Calculated properties

formula; space group; system; functional; remark; result
rhombohedral BMnO3; No. 167; cell parameters taken from YbBO3; r²SCAN; -; "mean distance to the nearest neighbour 1.566 Å; mean distance from the Mn site to its 6 nearest neighbours 2.214 Å"
tetragonal CrCuGa2Ir2Mn2; No. 115; -; PBEsol; doubtful; formation energy -0.20 eV per atom
rhombohedral MgPb2S5Sn2; No. 160; -; MACE-MPA-0 (machine-learned potential); -; formation energy -0.62 eV per atom
MgNbFeAl; F-43m; -; HSE06; -; mean electron effective mass 0.33 electron masses